With RPBE on r2SCAN geometries, we obtain for substitutional Sb on the Ta site in amorphous Ta₄N (arithmetic mean over sites) (remark: not checked against measurements; a learned potential made the glass; other atoms move most in some hops; only 2 sites gave a value; sites were chosen for an easy hop of the host's atom) a barrier to hop into a neighbouring Ta vacancy of 1.39 eV.

With r2SCAN+rVV10 on rev-vdW-DF2 geometries, we obtain for an ordered monolayer of the carboxylic acid C9H18O2 (R-COOH → RCOO* + H*, R = octyl, H* on a surface anion) on uncoated rutile-phase SnO₂(110) (remark: not checked against measurements; sensitive to the slab's thickness; a small difference, which magnifies errors) a reaction energy per added molecule (on going from 2.33 to 3.11 per nm², negative if favourable) of -2.5 eV.

Calculations on t-phase Hf₀.₅Zr₀.₅O₂ (space group P42/nmc) with 3.12 cation% Ca and 3.12 cation% W (relaxed lattice parameters and positions (zero stress), one Hf₁₅Zr₁₅CaWO₆₄ SQS, no configurational averaging) with HSE06 on r2SCAN+rVV10 geometries (remark: not checked against measurements) yield a theoretical band gap (counting any defect levels) of 4.3 eV.

Calculations on a metal with a share of the trapped electrons at an O vacancy holding one H (charge -1; with two electrons trapped on metals) in amorphous In-Zn mixed oxide with a molar In-to-Zn ratio of 1:1 with LAK ΔSCF on r2SCAN geometries (remark: not checked against measurements; a learned potential made the glass; without the cell's charged background, about 0.2 eV higher per unit of positive charge; most sites may ionize in a larger cell; some sites aren't minima in HSE06; most sites are probably less stable than at charge +1) yield a core-level In 3d binding-energy shift (relative to its element's mean in the defect-free film, mean over 20 sites where that is In) of -0.46 eV, a core-level In 3d binding-energy shift (relative to its element's mean in the defect-free film, lowest of 20 sites where that is In) of -0.90 eV, a core-level In 3d binding-energy shift (relative to its element's mean in the defect-free film, highest of 20 sites where that is In) of -0.01 eV, a core-level In 3d binding-energy shift (relative to its element's mean in the defect-free film, mean over the 10 sites where it's bonded to 4 O) of -0.45 eV and a core-level In 3d binding-energy shift (relative to its element's mean in the defect-free film, mean over the 4 sites where it's bonded to 5 O) of -0.54 eV.

Calculations on Ge–Si bond cleavage in GeH₂F-SiH₃ (a cluster model of SiGe) by F⁻ in aqueous solution (explicit solvation by 3 extra waters, 1 molar etchant, direct channel, not via an adduct) with LC-ωPBE-D3(BJ)/SMD//B3LYP-D4 (remark: this method missed its lab check; ωB97M-V's barriers for Ge and SiGe are far above those from measured etch rates) yield a Gibbs energy barrier at 25 °C (largest rise from the reactants or any minimum reached first) of 164.5 kJ/mol and a log10 of the Eyring rate per bond in s⁻¹ (25 °C, 1 mol/L of etchant) of -16.0.

With HSE06 on r2SCAN geometries, we obtain for an O atom (bonded to 3 In and 1 Ga; 2.41 Å from the defect) at an O vacancy holding one H (charge +1; as H on metal; the missing O was bonded to 1 In and 2 Ga; nearest metals Ga at 1.9 Å, In at 2.2 Å, Ga at 2.4 Å, Ga at 2.9 Å and Ga at 3.5 Å) in amorphous In-Ga mixed oxide with a molar In-to-Ga ratio of 1:1 (remark: such values missed their lab check; a learned potential made the glass; the sign means little, as η is near 1) a quadrupole coupling C_Q of ¹⁷O of -2.98 MHz.

Calculations on Hf₀.₅Zr₀.₅O₂ + 3.12 at.% Be (cation basis), orthorhombic Pbca, antipolar, with 1.56% of O sites empty to balance the dopant charge (epitaxially strained to the (111) plane of the polar phase at -2% biaxial strain, in its own lowest-energy orientation, single Zr₁₆Hf₁₅BeO₆₃ SQS) with r2SCAN+rVV10 yield a volume per cation site of 32.71 Å³ and a mean in-plane stress (positive if tensile) of -6.0 GPa.

Calculations on a vacant oxygen site near the boundary between amorphous SiO₂ and the (2̄01) face of β-phase Ga₂O₃ (2.9 Å into the β-Ga2O3 from interface 1, total charge 0, reaction: the O vacancy + H2 → 2 H on its cations) with HSE06 (remark: one path at one site in one model; not checked against measurements) yield an energy of the initial state relative to the neutral site alone and H2 in the gas of 0.39 eV, an energy of the transition state relative to the neutral site alone and H2 in the gas of 0.85 eV and an energy of the final state relative to the neutral site alone and H2 in the gas of -0.64 eV.

With r2SCAN+rVV10, we obtain for Sr at the As position (Sr_As) in As₂Se₃ [C2/m, No. 12] (4i lattice site, nearest-neighbour shell of 3 Se atoms, mean separation 2.47 Å) a distance from the Sr atom to its nearest neighbour, Se (charge -1) of 3.02 Å and a displacement of the Sr atom from the lattice site (charge -1) of 0.74 Å.

Calculations on an In atom (bonded to 5 O; to 6 O without the defect; 2.79 Å from the defect) at an O vacancy (charge 0; the missing O was bonded to 4 In; nearest metals In at 1.8 Å, In at 1.9 Å, In at 2.3 Å, In at 2.8 Å and Zn at 3.8 Å) in amorphous In-Ga-Zn oxide (In:Ga:Zn = 3:1:1) with LAK on r2SCAN geometries (remark: such values missed their lab check, which had only other elements; a learned potential made the glass; the structure isn't a minimum in HSE06; includes a lasting rearrangement of the glass) yield a quadrupole coupling C_Q of ¹¹⁵In of 359 MHz.

With rev-vdW-DF2, we obtain for adsorbed N₂H₄ on the ruthenium (0001) surface already bearing 1.9 methylcyclopentadienyl groups per square nanometer (supercell area of 1.59 nm²) a shortest bond from adsorbate N to surface Ru of 2.19 Å, a longest N-H bond length within the adsorbate of 1.04 Å and a N-N bond length within the adsorbate of 1.47 Å.

Calculations on an In atom (bonded to 6 O; 2.78 Å from the defect) at an O vacancy (charge +2; the missing O was bonded to 1 In, 1 Ga and 2 Zn; nearest metals Ga at 1.9 Å, Zn at 2.3 Å, Zn at 2.3 Å, In at 2.8 Å and Zn at 3.4 Å) in In-Ga-Zn oxide (amorphous, 1:3:2 metal atomic ratio) with r²SCAN (remark: such values missed their lab check, which had only other elements; a learned potential made the glass) yield a quadrupole coupling C_Q of ¹¹⁵In of 270 MHz and a field-gradient asymmetry η of 0.47.